{"formula": "ZrVN2", "sg": "P-3m1", "case": "-1.5% biaxial strain in the (0001) plane", "xc": "SevenNet-l3i5 (machine-learned potential)", "remark": "without LO-TO splitting", "highest Γ-point phonon frequency [cm-1]": 571}
{"formula": "HfTaC2", "sg": "P4/mmm", "case": "on the lattice of TiTaC2", "xc": "GGA-PBE", "remark": "without LO-TO splitting", "highest Γ-point phonon frequency [cm-1]": 717}
{"formula": "MgZn2O3", "sg": "R3", "case": "at 10 GPa", "xc": "GGA-PBEsol", "remark": "without LO-TO splitting", "highest Γ-point phonon frequency [cm-1]": 621}
{"formula": "InAlSb2", "sg": "P-4m2", "case": "+1.5% uniaxial strain along [001]", "xc": "PET-OMAD-S (machine-learned potential)", "remark": "without LO-TO splitting", "highest Γ-point phonon frequency [cm-1]": 302}
{"formula": "Zn4S3Se", "sg": "P3m1", "xc": "Stillinger-Weber (force field)", "remark": "without LO-TO splitting", "highest Γ-point phonon frequency [cm-1]": 465}
{"formula": "Al2Ru", "sg": "I4/mmm", "case": "at 8 GPa", "xc": "GGA-PBEsol", "remark": "without LO-TO splitting", "highest Γ-point phonon frequency [cm-1]": 479}
{"formula": "V2ZrHfSi4", "sg": "Pmm2", "xc": "MACE-MPA-0 (machine-learned potential)", "remark": "without LO-TO splitting", "highest Γ-point phonon frequency [cm-1]": 375}
{"formula": "copper aluminium ditelluride", "sg": "P3m1", "case": "-1% biaxial strain in the (0001) plane", "xc": "GGA-PBEsol", "remark": "without LO-TO splitting", "highest Γ-point phonon frequency [cm-1]": 352}